Within r2SCAN, PbCd(BO3)2 (R-3) is found to have an average Bader volume of Pb of 13.5 Å3, an average Bader volume of Cd of 14.1 Å3, an average Bader volume of B of 1.6 Å3 and an average Bader volume of O of 13.7 Å3.
Y8P3NSe4 (R-3m) was studied in r2SCAN, where its V/N equals 22.4 Å^3/atom.
Within r2SCAN, DyErAg2O4 (P-3m1) is found to have an effective mass of electrons of 0.60 mₑ.
MnIBr2 (Cm) was studied in r²SCAN+U+rVV10, where its manganese 3d density of states at the Fermi energy per eV per manganese atom equals 0.37, its iodine 5p density of states at the Fermi energy per eV per iodine atom equals 0.79 and its bromine 4p density of states at the Fermi energy per eV per bromine atom equals 0.51.
Within r2SCAN, Ta2VRh (P4/mmm) is found to have an unscreened free-carrier plasma energy ħω_p of 4.68 eV, an unscreened plasma energy (minimum over polarisation directions) of 3.80 eV, an energy of the lowest plasmon mode of 16.30 eV, a −Re(ε)/Im(ε) at a wavelength of 633 nm of 0.12, an opaque-surface solar absorptance α_sol of 37 % and a visible light transmission (VLT) through a 10 nm film of 17 %.
BaLaCoNbO6 (P1) was studied in r²SCAN+U, where its total magnetic moment per atom equals 0.00 μB/atom.
Within r2SCAN, Rh4Zn3Al (P4/mmm) is found to have a L* of 76, an a* of -1, a b* (CIELAB color) of 0.00 and a chroma (C*_ab) of 1.
Within r2SCAN, LaMnSi2 (Cmcm) is found to have an imaginary dielectric function ε_2 (interband only) at 0.5 eV of 53, an imaginary dielectric function ε_2 (interband only) at 0.75 eV of 41, an imaginary dielectric function ε_2 (interband only) at 1 eV of 32, an imaginary dielectric function ε_2 (interband only) at 1.25 eV of 24, an imaginary dielectric function ε_2 (interband only) at 1.5 eV of 24 and an imaginary dielectric function ε_2 (interband only) at 2 eV of 21.